Computed values

Formula; Case; Theory; Remark; Result
gaseous B(OMe); name: methoxoboron; ωB97X-D3(BJ); -; R_B–O 1.286 Å
Mo_6 cluster on 1L-MoSe2; lowest flat-lying form; r2SCAN+rVV10; -; "shortest Mo-Mo distance in the cluster 2.13 Å; nearest-neighbor distance to a surface Se atom 2.51 Å; cluster charge by Bader (QTAIM) partitioning 1.20 e; net Hirshfeld spin moment of the cluster 0.2 μ_B; cluster/support interaction energy with the isolated cluster kept at its adsorbed geometry (positive for attraction) 4.24 eV"
the reaction Ru(acac)2(CO)2* → Ru(acac)2(CO)* + CO* on Ru(0001) precovered with 7.5 H per nm²; 1.59 nm² cell, acac: acetylacetonate; harmonic transition-state theory on r2SCAN+rVV10//rev-vdW-DF2; "the same calculation in rev-vdW-DF2 missed its lab check on clean surfaces' barriers; may be too fast, as any rise to the separated fragments isn't counted"; "log₁₀ of the forward rate constant k_f (s⁻¹) at 200 °C 11.1; log₁₀ of the forward rate constant k_f (s⁻¹) at 300 °C 11.5; log₁₀ of the forward rate constant k_f (s⁻¹) at 400 °C 11.7"
amorphous InGaZnO4 (cooled at 3 K/ps); "O atom (bonded to 1 In and 2 Ga; to 1 In, 2 Ga and 1 Zn without the defect; 3.81 Å from the defect) at interstitial H (charge -1; as a hydroxyl; nearest metals Ga at 2.4 Å, Ga at 2.4 Å, Zn at 2.5 Å, In at 3.1 Å and In at 3.2 Å)"; r2SCAN; "such values missed their lab check; a learned potential made the glass; metals trap two of the electrons, and in HSE06 such forms are almost never as stable as charge +1; includes a lasting rearrangement of the glass; the sign means little, as η is near 1"; "nuclear quadrupole coupling constant C_Q of ¹⁷O 4.24 MHz; electric field gradient asymmetry parameter 0.90"
anatase-phase TiO2; stress-free, space group I41/amd, the ideal anatase cell's axes a ≤ b; PBEsol; -; "unit cell parameter a 3.770 Å; unit cell parameter b 3.770 Å; c 9.553 Å; V_f.u. 33.94 Å3"
gaseous MnCp; name: (cyclopentadienyl)manganese; ωB97M-V//ωB97X-D3(BJ); -; "cation energy change on optimisation from the neutral molecule's geometry -0.20 eV; E(anion//anion) − E(anion//neutral) -0.15 eV"
Lu-doped wurtzite AlN with Lu on 16.7% of cation sites; (0001) film at +2% biaxial strain, one quasi-random Al40Lu8N48 cell, single domain; LDA; the same calculation in r2SCAN+rVV10 missed its lab check; d33,eff of a clamped film along the film normal 11.06 pm/V
O vacancy decorated with 2 H near the interface of amorphous SiO2 on amorphous InGaZnO4 (model no. 2); 1.8 Å into the amorphous SiO2 from interface 2; HISS; "one site in one model; a metastable level in HSE06; the same calculation in HSE06 missed its lab check"; defect level (+1/0) above E_V of a-InGaZnO4 2.00 eV
Pca2₁ HfO2 with 12.5% V on cation sites and 6.25% N on anion sites; stress-free, one quasi-random Hf28V4O60N4 cell, lowest unconstrained path found for polarization reversal in 32 formula units; HSE06 on r2SCAN+rVV10 geometries; not checked against measurements; switching barrier E_b 58.3 meV per formula unit
the gas-phase dissociation RhHCl → RhCl + H; -; ωB97M-V//ωB97X-D3(BJ); not checked against measurements; BDE at 0 K 2.46 eV
bare Si(100) p(2×2) surface with tilted dimers; "O atom (in CHO2; bonded to C) of reacted HCOOH (split into CHO2 (on Si) and H (on Si)), coverage 0.85 per nm²"; r2SCAN+rVV10; other products may be lower; "O-C bond distance 1.20 Å; height z (z = 0 at the top heavy atom of the adsorbate-free surface) 2.1 Å"
Cu2O(100) with 5.6 bridging OH/nm² (model of native copper oxide); reaction butanal → C4H7O* + H* (as an enolate), 1.43 nm² cell, gas at 10 Pa; transition-state theory on rev-vdW-DF2//r2SCAN+rVV10; "this method missed its lab check on sticking probabilities; a lower path may exist; with estimated vibrations"; log10 of the forward rate constant from the adsorbed state (s⁻¹) at 250 °C -2.6
hafnon (HfSiO4); complex of H at an interstitial site and a Ti-for-Hf substitution, charge +1, C1 symmetry, local vibrational mode: the highest of 4, mainly a stretch of O-H; r2SCAN; -; "ν_harm 3369 cm⁻¹; harmonic vibrational frequency of the deuterated defect (H → D) 2452 cm⁻¹; ¹⁸O-labelled mode wavenumber in the harmonic approximation (label replacing one ¹⁶O at 0.99 Å from the H of the defect) 3358 cm⁻¹"
surface reaction CH2C(O)CHC(O)CHO(ads) + O(ads) → CH2C(O)CHC(O)CO(ads) + OH(ads) on Cu(111); -; harmonic transition-state theory on rev-vdW-DF2; this method missed its lab check on barriers; "log10 of the forward rate constant in site⁻¹ s⁻¹ at 200 °C and unit coverages 5.6; log10 of the forward rate constant in site⁻¹ s⁻¹ at 300 °C and unit coverages 7.0; log10 of the forward rate constant in site⁻¹ s⁻¹ at 400 °C and unit coverages 8.1; log10 of the reverse rate constant in s⁻¹ at 300 °C, per site at unit coverages 5.7"
an isolated pair of neutral Ne and Ba atoms; lowest electronic state found, relative to the separate atoms; scalar-relativistic CCSD(T); not checked against measurements; "interaction potential at an internuclear distance of 3.25 Å 0.120 eV; interaction potential at an internuclear distance of 3.5 Å 0.083 eV"
isolated system of one neutral hydrogen atom and one neutral tellurium atom; lowest electronic state found, spin-unrestricted; scalar-relativistic r2SCAN; -; "N_α − N_β at R = 0.6 Å 1; N_α − N_β at R = 0.7 Å 1; N_α − N_β at R = 0.8 Å 1; N_α − N_β at R = 0.9 Å 1; N_α − N_β at R = 1 Å 1; N_α − N_β at R = 1.1 Å 1"
cation-codoped polar orthorhombic ZrO2 containing Y (6.25% of cation sites) and Nb (6.25% of cation sites); stress-free, one quasi-random Zr28Y2Nb2O64 cell; r2SCAN+rVV10; -; "effective coordination number (ECN) of Y 6.8; mean bond length around Y 2.263 Å; effective coordination number (ECN) of Zr 6.7; mean bond length around Zr 2.146 Å; effective coordination number (ECN) of Nb 6.4; mean bond length around Nb 2.043 Å"
clean W(110) surface; "tetrakis(dimethylamido)hafnium adsorbed on a full inhibitor layer of (dimethylamino)trimethylsilane (bound by SiMe3(NMe2) → SiC5H14N* + ½ H2; 2.0 per nm²), 1.48 nm² cell, gas at 10 Pa"; transition-state theory on optB88-vdW//r2SCAN+rVV10; "not checked against measurements; with estimated vibrations"; log10(equilibrium coverage) of the molecularly adsorbed species at 250 °C, as a fraction of sites and with reactions neglected -7.5
amorphous In-Ga-Zn oxide (In:Ga:Zn = 4:1:1); "O atom (bonded to 3 In and 1 Zn; 3.87 Å from the defect) at interstitial H (charge -1; as H on metal; nearest metals In at 1.8 Å, In at 2.0 Å, In at 2.4 Å, In at 3.2 Å and In at 3.6 Å)"; r2SCAN; "not checked against measurements; a learned potential made the glass; the structure isn't a minimum in HSE06; usually not the lowest form at this charge; includes a lasting rearrangement of the glass; without the cell's charged background, about 0.2 eV higher per unit of positive charge; with the core hole its sign may differ"; "initial-state oxygen 1s core-electron binding energy minus its mean value in the film without defects -0.22 eV; initial-state chemical shift of the O 1s XPS binding energy from the same atom's defect-free value -0.07 eV"
an extra Sn atom in amorphous InGaZnO4; Fermi level at mid-gap; DD-PBE0 on r2SCAN geometries; "not checked against measurements; a learned potential made the glass"; minimum-energy charge state q 4 e
splitting of the germanium–hydrogen bond of Ge(SiH3)(OH)2–H (a cluster mimicking SiGe) by HF dissolved in water; 3 further explicit waters, etchant at 1 mol/L, direct path with no adduct; ωB97M-V/C-PCM//B3LYP-D4; this method missed its lab check; "Gibbs free energy of the reactant complex relative to the separated reactants at 25 °C 15.6 kJ mol⁻¹; Gibbs free energy of activation for Ge–F bond formation, Ge–H bond cleavage and H transfer at 25 °C relative to the separated reactants 110.6 kJ mol⁻¹; ΔG of the product complex vs. separated reactants (25 °C) -19.2 kJ mol⁻¹"
tetragonal (P42/nmc) Hf0.5Zr0.5O2 with Al on 6.25% of the cation sites and Ta on 6.25% of the cation sites; stress-free, one quasi-random Hf14Zr14Al2Ta2O64 cell; r2SCAN+rVV10; "not checked against measurements; the tetragonal cell is distorted, and is tetragonal only on average"; ε_∞ (mean) 4.81
RhCl(PF3)* -> Rh(PF3)* + Cl* on RhSi(011) with the MnP structure, Si-terminated, in the b < a < c setting; -; harmonic transition-state theory on rev-vdW-DF2; this method missed its lab check on barriers; "log₁₀ of the forward rate constant k_f (s⁻¹) at 200 °C 9.2; log₁₀ of the forward rate constant k_f (s⁻¹) at 300 °C 9.8; log₁₀ of the forward rate constant k_f (s⁻¹) at 400 °C 10.2; log10 of the reverse rate constant in s⁻¹ at 300 °C, per site at unit coverages 8.5"
cation-codoped polar orthorhombic ZrO2 containing Ca (3.12% of cation sites) and Ta (6.25% of cation sites); stress-free, one quasi-random Zr29Ta2CaO64 cell, lowest unconstrained path found for polarization reversal in 32 formula units; PBEsol; not checked against measurements; switching barrier E_b 34.4 meV per formula unit